Compound & Space group & Case & Theory & Remark & Result \\
\hline
Al7Ni & P-1, no. 2 & neutral Al vacancy (next to 11 Al and 1 Ni), 32-atom cell, Ni-rich growth conditions & PBE & doubtful: it includes the strain energy of another functional's geometry & defect formation enthalpy ΔHf 0.37 eV \\
tantalum diarsenide & C2/m, no. 12 & P at the As position (5-fold site), P doping level: 8.33% & LDA & - & computed energy gap between occupied and unoccupied states 0.000 eV \\
MgCd2SeTe2 & P3m1 & (11-20) surface, 8.9 Å film & HSE06@PBE & - & electron affinity χ 3.54 eV \\
MoW2N3 & Amm2, no. 38 & +1% biaxial strain in the (001) plane ({10-10} of the parent hexagonal lattice) & optB88-vdW & - & average DOS within approximately ±0.4 eV of the Fermi level 0.546 states/eV per atom \\